| Crystal | System | Method | Remark | Bader atomic charge of the O atom taking part in the reaction, at the transition state [e] | Bader atomic charge of the H atom taking part in the reaction, at the transition state [e] | Bader atomic charge of the Si atom taking part in the reaction, at the transition state [e] | Bader atomic charge of the N atom taking part in the reaction, at the transition state [e] |
|---|---|---|---|---|---|---|---|
| methylated amorphous SiO₂ with 2.8 Si-CH₃/nm² and 1.4 OH/nm² (model of SiOCH) | reaction O-H* + SiH2(NEt2)2 → O-SiH2(NEt2)* + HNEt2 (SiH2(NEt2)2 = bis(diethylamino)silane) at a full inhibitor layer of (dimethylamino)trimethylsilane (bound by SiMe3(NMe2) + H* → SiC3H9* + C2H7N; 0.7 per nm²), 1.45 nm² cell | r2SCAN+rVV10 | an unconfirmed saddle; one patch of a glass that a learned potential made; the slab may have a lower form | -1.59 | 0.50 | 2.98 | -1.37 |